Ir(cyclo[CCHCHCHCH]) adsorbed on Al/Ir-terminated IrAl(110) precovered with 4.9 AlCl per nm², 1.02 nm² surface supercell by rev-vdW-DF2 (remark: the layer rearranges into a higher form than its reference, and a lower one may exist; an adsorbed state may be short-lived) => shortest bond from adsorbate Ir to surface Al 2.58 Å, shortest bond from adsorbate Ir to surface Ir 2.86 Å, shortest bond from adsorbate C to surface Ir 2.06 Å, longest Ir-C bond length within the adsorbate 2.31 Å, longest C-C bond length within the adsorbate 1.46 Å
aqueous-phase rupture of the Si–H bond of SiH<sub>3</sub>-H by the HF<sub>2</sub>⁻ anion, with the NH<sub>4</sub>⁺ cation, 3 more waters included explicitly, 1 mol dm⁻³ etchant with its components already associated, proceeds associatively by ωB97M-V/C-PCM//B3LYP-D4 (remark: this method missed its lab check) => Gibbs energy of the reactant complex relative to the separated reactants (25 °C) 28.6 kJ/mol, Gibbs energy of the first transition state relative to the separated reactants (Si-F forms and 2 H transfers, 25 °C) 76.2 kJ/mol, Gibbs energy of the intermediate relative to the separated reactants (adduct, 25 °C) 66.9 kJ/mol, Gibbs energy of the second transition state relative to the separated reactants (Si-H breaks and H transfer, 25 °C) 72.8 kJ/mol, Gibbs energy of the product complex relative to the separated reactants (25 °C) -57.9 kJ/mol
ordered Mg<sub>0.5</sub>Zn<sub>0.5</sub>Se (P-4m2), Rh<sub>Mg</sub> defect, chemically ordered alloy by r2SCAN+rVV10 with HSE06 band edges (remark: such peaks were too low in GaN) => emission peak if radiative (electron capture at charge +1) 1.81 eV
Si, Au<sub>Si</sub>-In<sub>Si</sub> associate, charge 0, spin 1, about C3v symmetry, nucleus: Si with 4 Si at 2.35 to 2.36 Å, 5.93 Å from the atom with the most spin, mean of 6 alike by PBEsol on HSE06 geometries (remark: the ground state is unsure) => net spin on the atom (in its Voronoi cell) 0.028 electrons
amorphous SiO<sub>2</sub> surface with 4.1 OH groups per nm², band of the twist of CH2 bonded to C and Si (mixed with the rock of CH3 bonded to C; the higher in wavenumber of 2 such; one mode per cell) at the reacting site after the step O-H* + O-Si(nPr)Cl2* → (O)2Si(nPr)Cl* + HCl (earlier: Si(nPr)Cl3 binds at O-H and loses Cl as HCl), 1.5 nm² supercell by PBEsol (remark: not checked against measurements; one small patch, and a learned potential made the glass; the product may have lower forms) => infrared intensity (per cell, field normal to the surface) 0.0 km/mol
monoclinic ZrO2 (P21/c), C on O's site next to Hf on Zr's site, charge +3, spin 1/2, on the O site with 3 Zr at a mean 2.09 Å, about C1 symmetry, nucleus: O with 3 Zr at 2.14 to 2.20 Å and 1 Hf at 2.30 Å, 2.54 Å from the atom with the most spin by PBEsol on HSE06 geometries => isotropic ¹⁷O hyperfine coupling a -11.1 MHz, axial ¹⁷O hyperfine coupling b (A∥ = a + 2b) -3.07 MHz, quadrupole coupling eQVzz/h of ¹⁷O -0.99 MHz, net spin on the atom (in its Voronoi cell) 0.025 electrons
InGaZnO<sub>4</sub> (P2/m), Li<sub>Zn</sub>-F<sub>i</sub> associate, cation-ordered structure, total magnetic moment 3 μB for q = +1 and 2 μB for q = 0, metastable configuration at q = 0 by HISS (remark: the same atoms are lower as another defect; from an extrapolated curve; such values missed their lab check) => relaxation energy (charge +1, from the geometry of charge 0) 1.22 eV, Huang Rhys factor (charge +1, from the geometry of charge 0) 43
CH<sub>3</sub>N(CH<sub>3</sub>)CHCH* → CH<sub>3</sub>N(CH<sub>2</sub>)CHCH* + H* on Co/Si-terminated CoSi<sub>2</sub>(110) by RPBE//rev-vdW-DF2 => activation barrier from the adsorbed reactant 1.17 eV
NbSi<sub>2</sub> (P6<sub>2</sub>22), Ir<sub>Si</sub> defect, Δμ<sub>i</sub> ≤ 0 and vacancy E<sub>f</sub> ≥ 0 as the only bounds on the rich limits, no limits from other compounds by optB86b-vdW on r2SCAN geometries (remark: not checked against measurements) => solution energy (Nb-rich, Ir from bulk Ir) 0.51 eV, solution energy (Si-rich, Ir from bulk Ir) 1.31 eV
adsorbed MoO<sub>2</sub>F<sub>2</sub> on Mo(110) with preadsorbed Si at 10.7 atoms/nm², 1.12 nm² surface supercell by rev-vdW-DF2 (remark: the surface itself rearranges; an adsorbed state may be short-lived) => shortest bond from adsorbate Mo to surface Si 2.43 Å, shortest bond from adsorbate O to surface Si 1.64 Å, longest Mo-F bond length within the adsorbate 1.91 Å, longest Mo-O bond length within the adsorbate 1.95 Å
cubic Y2O3 (Ia-3), Sc on Y's site, charge +1, spin 1/2, on the Y site with 6 O at a mean 2.28 Å, about C1 symmetry, nucleus: Y with 6 O at 2.16 to 2.64 Å, 2.64 Å from the atom with the most spin by DD-PBE0 on HSE06 geometries => net spin on the atom (in its Voronoi cell) 0.000 electrons
the gas-phase dissociative ionization e⁻ + Te(NHMe)(NEtMe) → Te(NEtMe)⁺ + NHMe + 2 e⁻ by r2SCAN-D4//ωB97X-D3(BJ) (remark: not checked against measurements; a ground state's spin is unsure) => thermochemical threshold energy at 0 K 9.04 eV
initially bare surface of amorphous Al<sub>2</sub>O<sub>3</sub> with sulfur replacing 7.2 oxygen atoms per square nanometer, surface unit cell of 1.11 nm² by HSE06//r2SCAN+rVV10 (remark: a rebuilt layer, which a real surface needn't reach; one patch of a glass that a learned potential made) => shift of the vacuum level from the unmodified surface (against the potential deep in the slab) 1.06 eV
monoclinic HfO2 (P21/c), Ca on Hf's site next to interstitial H, net spin 1 μB at charge -2 and 0 μB at charge -3, in a metastable form at charge -2 by HISS (remark: one charge is never the lowest (negative U); the pair isn't bound at some charges; the host also self-traps holes; from an extrapolated curve; such barriers missed their lab check, and real ones can be far lower) => classical capture barrier from the configuration-coordinate curves (hole capture at charge -3) 0.83 eV
TiN (Fm-3m), (7 11 9) surface, unreconstructed, vicinal to N-ended (111), lowest-energy edge termination in PBEsol at midway chemical potentials, whose least coordinated atom is N with 3 neighbours, with 1 fewer N atom per period than the crystal and its terraces would have by PBEsol (remark: not checked against measurements) => work function 5.7 eV
the reaction SiH2Cl2* → SiHCl2* + H* on Si-terminated NiSi2(111) precovered with 15.6 Ni per nm², 1.15 nm² cell by r2SCAN+rVV10//rev-vdW-DF2 (remark: not checked against measurements; an adsorbed state may be short-lived; it may split as it lands) => reaction energy (each species adsorbed separately) -0.08 eV
Pca2_1 Hf<sub>0.5</sub>Zr<sub>0.5</sub>O<sub>2</sub>(001) ferroelectric capacitor with Si-terminated CoSi<sub>2</sub>(001) electrodes under short-circuit boundary conditions, 8 cation planes thick, ordered alloy, fluorite-type CoSi2 strained to fit the film, abrupt single-domain model, polarization counted from cubic fluorite, with 1/2 O added and 1/2 H added for each outermost cation at its top interface, polarized toward the top interface, planes counted from the interface that the polarization points away from by r2SCAN+rVV10 (remark: not checked against measurements; the electrode is strained by up to 5.1%; an electrode reconstructed) => density of states at the Fermi level in cation plane 1 0.062 per eV per cation, density of states at the Fermi level in cation plane 2 0.0080 per eV per cation, density of states at the Fermi level in cation plane 3 0.00030 per eV per cation, density of states at the Fermi level in cation plane 4 7.3e-05 per eV per cation, density of states at the Fermi level in cation plane 5 0.00028 per eV per cation, density of states at the Fermi level in cation plane 6 0.0021 per eV per cation
HfS<sub>2</sub> (P-3m1), 1T, (0001)[2-1-10] shear, other stresses relaxed by r2SCAN+rVV10 (remark: the indices depend on the axes' setting, which may be turned 180° about c from the usual one) => distance between the Hf-S neighbours that the load stretches most (at 8.4% shear strain) 2.541 Å, distance between the Hf-S neighbours that the load stretches most (at 9.5% shear strain) 2.541 Å, distance between the Hf-S neighbours that the load stretches most (at 10.5% shear strain) 2.541 Å, distance between the Hf-S neighbours that the load stretches most (at 14% shear strain) 2.540 Å
GaN, Zn<sub>Ga</sub>-F<sub>i</sub> associate, charge -1, spin 1/2, about Cs symmetry, nucleus: Ga with 4 N at 1.95 to 1.96 Å, 2.68 Å from the atom with the most spin by DD-PBE0 on HSE06 geometries => quadrupole coupling eQVzz/h of ⁶⁹Ga 5.18 MHz, net spin on the atom (in its Voronoi cell) -0.001 electrons
SiH<sub>2</sub>Cl on Co/Si-terminated CoSi(100) + 3.2 Me-amd/nm² precoverage, 1.56 nm² cell, Me-amd: N,N'-dimethylacetamidinate by r2SCAN+rVV10//rev-vdW-DF2 (remark: the same calculation in rev-vdW-DF2 missed its lab check on clean surfaces; the layer has a lower arrangement that the search missed; the slab's lower magnetic state isn't used) => formation energy (against SiH4(g), HCl(g) and H2(g)) -1.71 eV
CdS:Cl (wurtzite, P6₃mc) with Cl replacing 1.39% of the S atoms (2.8×10²⁰ cm⁻³), periodically repeated neutral impurity, at the pure host's r2SCAN+rVV10 lattice constants, SOC not included by LAK on r2SCAN geometries (remark: not checked against measurements) => Fermi level above the conduction band edge 0.617 eV
β-Si3N4(0001) with 6.0 NH2 and 6.0 NH per nm², then modified (NH2 replaced by F: 0.7 per nm²), recoil ejection of SiF from the surface, kick along the outward normal to the group SiF as a whole, which has 3 Si-N bonds to the surface and whose Si lies 2.32 Å below the highest atom, 1.50 nm² cell at 0 K by r2SCAN (remark: not checked against measurements) => frozen-atom removal energy (to take neutral SiF far away with every atom frozen) 13.16 eV
amorphous ternary oxide containing indium and gallium in a mole ratio of 1 to 5, Ga atom (bonded to 4 O; 3.73 Å from the defect) at an O vacancy (charge +2; the missing O was bonded to 1 In and 2 Ga; nearest metals Ga at 2.1 Å, Ga at 2.4 Å, In at 2.5 Å, Ga at 3.6 Å and Ga at 3.6 Å) by LAK on r2SCAN geometries (remark: such values missed their lab check; a learned potential made the glass; includes a lasting rearrangement of the glass) => quadrupole coupling C_Q of ⁷¹Ga -10.5 MHz
gaseous Pt(CO)(PMe3), name: carbonyl(trimethylphosphine)platinum by ωB97M-V//ωB97X-D3(BJ) (remark: not checked against measurements) => adiabatic ionization energy 7.17 eV
interstitial Ga atom in low-density a-SiO<sub>2</sub>, charge state +1, E<sub>F</sub> at midgap, averaged over the lowest-energy site of each cell by PBEsol on r2SCAN geometries (remark: not checked against measurements; the glass is a bond-switching model) => solution energy (against bulk Ga) 1.08 eV, solution energy (against a free Ga atom) -1.98 eV
amorphous ternary oxide containing indium and gallium in a mole ratio of 1 to 2, O atom (bonded to 1 In and 2 Ga; 2.92 Å from the defect) at an O vacancy holding one H (charge +1; as H on metal; the missing O was bonded to 2 Ga; nearest metals Ga at 1.8 Å, Ga at 2.0 Å, Ga at 2.7 Å, In at 3.3 Å and In at 3.6 Å) by r2SCAN (remark: such values missed their lab check; a learned potential made the glass) => quadrupole coupling C_Q of ¹⁷O 4.73 MHz, field-gradient asymmetry η 0.30
bare RuAl (110) substrate, Ni atom (bonded to 4 C, and to 2 Al and 2 Ru of the surface) of intact adsorbed NiCp2, at a coverage of 1.00/nm² by r2SCAN+rVV10 (remark: partly dissociated, with a bond stretched by over 18%) => height above the adsorbate-free surface's top heavy atom 1.7 Å
InGaZnO4 (R3m) with V on 11.1% of the In sites (1.4×10²¹ cm⁻³), crystal with Ga and Zn in separate layers, periodic array of neutral dopants, at the undoped r2SCAN lattice, site symmetry m, no spin-orbit coupling by TASK on r2SCAN geometries (remark: not checked against measurements; another form is close in energy, and other methods may prefer it; the relaxation didn't fully converge) => calculated mean energy of the second-lowest majority-spin V d level in the gap (above the valence band edge) 2.62 eV, calculated bottom of the second-lowest majority-spin V d level in the gap (above the valence band edge) 2.61 eV, calculated top of the second-lowest majority-spin V d level in the gap (above the valence band edge) 2.63 eV, filling of the second-lowest majority-spin V d level in the gap 0.0 %, share on V of the second-lowest majority-spin V d level in the gap 90 %
4H-SiC(0001) slab whose top Si atoms each carry one OH, ordered monolayer of the silanetriol C11H26O3Si (O-H* + R-Si(OH)3 → O-Si(OH)2R* + H2O, R = undecyl), surface density 4.88 molecules per nm², 2 in each cell by rev-vdW-DF2 (remark: on the hexagonally stacked one of this polytype's two terraces; the silanes aren't cross-linked) => number of gauche bonds in the tails 0 per cell, mean number of bonds to the surface 1 per molecule, mean bond length from the molecule's Si to the surface's O 1.69 Å
Zn<sub>2</sub>SnO<sub>4</sub> (P<sub>4122</sub>) with Ga at 3.1×10²¹ cm⁻³ on 12.5% of Zn sites, periodic neutral impurity centers of point group 2, first coordination shell of 6 O, pristine r2SCAN lattice vectors, non-SOC calculation by TASK on r2SCAN geometries (remark: not checked against measurements; another form is close in energy, and other methods may prefer it) => Fermi level above the conduction band edge 1.823 eV
MFM capacitor at V = 0 (film: Pca21 Hf<sub>0.5</sub>Zr<sub>0.5</sub>O<sub>2</sub> (001), both electrodes: Mo (110)), 8 cation planes thick, ordered alloy, bcc Mo strained to fit the film, abrupt single-domain model, polarization counted from cubic fluorite, with Hf in place of all the outermost cations at its top interface, polarized away from the top interface by HSE06 band edges on the r2SCAN+rVV10 line-up (remark: this method missed its lab check) => electron barrier (interface that the polarization points away from) 1.97 eV, electron barrier (interface that the polarization points toward) 2.04 eV, hole barrier (interface that the polarization points away from) 3.79 eV, hole barrier (interface that the polarization points toward) 3.72 eV
CdS:Br (wurtzite, P6₃mc) with Br replacing 2.78% of the S atoms (5.5×10²⁰ cm⁻³), periodically repeated neutral impurity, at the pure host's r2SCAN+rVV10 lattice constants, SOC not included by TASK on r2SCAN geometries (remark: not checked against measurements) => band velocity relative to the undoped band's (corrected for the array's band folding, at the Fermi surface) 1, spectral weight kept by the unfolded band (at the Fermi surface) 98 %, share of the band on Br (at the Fermi surface) 1.1 %, share of the band on the replaced atom before doping (at the Fermi surface) 1.3 %